Computed values

1. cubic C1 Ti2(100) surface [Fd-3m]: r²SCAN (remark: on (100), O next to Ti, H to C and Ti) r2SCAN E<sub>act</sub> for H<sub>2</sub>O_ads dissociation 0.44 eV, H<sub>2</sub>O dissociation TS energy (r2SCAN) -0.302 eV